Calculated properties

crystal, symmetry, theory, result
Ba3Pd4Sn2, #12, r2SCAN meta-GGA, ρλ along the worst axis 59.2 ×10⁻¹⁶ Ω m²
AlCaPt2, #59, r2SCAN meta-GGA, ρλ along the worst axis 49.3 ×10⁻¹⁶ Ω m²
Ca2PuSe4Sr, #10, r²SCAN+rVV10, ρλ along the worst axis 92.0 ×10⁻¹⁶ Ω m²; current spin polarisation P 52 %
Y2MnPt3Al4, P-4m2, r2SCAN meta-GGA, ρλ along the worst axis 47.3 ×10⁻¹⁶ Ω m²